First-principles data

compound & space group & functional & result \\
\hline
Nb$_{2}$Ni$_{3}$Ga & Fmmm, #69 & r2SCAN meta-GGA & ε$_{2}$^inter(3 eV) 20; ε$_{2}$^inter(5 eV) 11 \\
SmNi₂P₂ & #139 & r2SCAN meta-GGA & ε$_{2}$^inter(0.5 eV) 18; ε$_{2}$^inter(0.75 eV) 26; ε$_{2}$^inter(1 eV) 34; ε$_{2}$^inter(1.25 eV) 25; ε$_{2}$^inter(1.5 eV) 19; ε$_{2}$^inter(2 eV) 14 \\